Within HSE06 hybrid DFT, a (100) film of ScGeO (approximately 7 Å thick, indexed in the ordered unit cell, with Lu on the outermost Sc sites) is found to have a D(E) averaged from about 0.2 eV below to about 0.2 eV above EF of 0.306 states/eV per atom.

the tetragonal Mg2Ni4C (001) surface (I41/amd) (16.8 Å thick) was studied in BLYP, where its D(E) averaged from about 0.2 eV below to about 0.2 eV above EF equals 0.636 states/eV per atom.

Within optB88-vdW, a (001) film of Rh2B (approximately 8 Å thick, with Ru on the outermost Rh sites) is found to have a D(E) averaged from about 0.2 eV below to about 0.2 eV above EF of 1.143 states/eV per atom.

Within HSE06 hybrid DFT, the tetragonal BaSr2Zn (110) surface (P4/mmm) (8.4 Å thick) (remark: doubtful) is found to have a D(E) averaged from about 0.2 eV below to about 0.2 eV above EF of 0.939 states/eV per atom.